DFT results

- tetragonal ordered LaCu2Ge1.5Si0.5 (P-4m2): r²SCAN 4s-projected electron count per Ge site in the occupied bands 1.4, DOS-weighted average of E − EF over occupied Ge 4s states -8.68 eV, 4p-projected electron count per Ge site in the occupied bands 3.2, DOS-weighted average of E − EF over occupied Ge 4p states -2.96 eV, 3p-projected electron count per Si site in the occupied bands 2.9, DOS-weighted average of E − EF over occupied Si 3p states -3.31 eV
- Ra4Cu2O4IBr (P2/m): r²SCAN+rVV10 3d-projected electron count per Cu site in the occupied bands 9.5, occupied Cu 3d band center relative to the valence band maximum -1.50 eV, 2p-projected electron count per O site in the occupied bands 5.4, occupied O 2p band center relative to the valence band maximum -2.53 eV, 5p-projected electron count per I site in the occupied bands 5.7, occupied I 5p band center relative to the valence band maximum -2.86 eV
- orthorhombic Na2TbMoO4(PO4) (Ibca): r²SCAN 5d-projected electron count per Tb site in the occupied bands 1.2, occupied Tb 5d band center relative to the valence band maximum -2.89 eV, 4d-projected electron count per Mo site in the occupied bands 3.4, occupied Mo 4d band center relative to the valence band maximum -3.22 eV, 3p-projected electron count per P site in the occupied bands 1.0, occupied P 3p band center relative to the valence band maximum -4.67 eV
- orthorhombic La3Pt2Zn2Ge4 (Immm): r²SCAN 5d-projected electron count per La site in the occupied bands 2.1, DOS-weighted average of E − EF over occupied La 5d states -2.71 eV, 4f-projected electron count per La site in the occupied bands 0.2, DOS-weighted average of E − EF over occupied La 4f states -1.77 eV, 5d-projected electron count per Pt site in the occupied bands 9.0, DOS-weighted average of E − EF over occupied Pt 5d states -3.52 eV
- Na3Ca2EuBiSb2 (Amm2): r²SCAN+rVV10 5d-projected electron count per Eu site in the occupied bands 1.4, 4f-projected electron count per Eu site in the occupied bands 7.0, occupied Eu 4f band center relative to the valence band maximum -0.14 eV, 6s-projected electron count per Bi site in the occupied bands 1.7, occupied Bi 6s band center relative to the valence band maximum -10.68 eV, 6p-projected electron count per Bi site in the occupied bands 4.6
- CrFe4Ga (Imma): r²SCAN 4p-projected electron count per Ga site in the occupied bands 2.8, DOS-weighted average of E − EF over occupied Ga 4p states -3.87 eV
- tetragonal Sr2Pd3ZnAs4 (P-4m2): r²SCAN 4p-projected electron count per As site in the occupied bands 4.0, DOS-weighted average of E − EF over occupied As 4p states -3.54 eV
- orthorhombic Ba4Au2In (Cmmm): r²SCAN 5p-projected electron count per Ba site in the occupied bands 6.0, DOS-weighted average of E − EF over occupied Ba 5p states -14.39 eV, 5d-projected electron count per Au site in the occupied bands 9.9, DOS-weighted average of E − EF over occupied Au 5d states -4.38 eV, 5s-projected electron count per In site in the occupied bands 1.7, DOS-weighted average of E − EF over occupied In 5s states -5.03 eV